{"compound": "Ta2O3Cl3", "space_group": "P4/mmm", "system": "start: HSE06", "method": "GW (G₀W₀@HSE06)", "theoretical band gap [eV]": 2.95}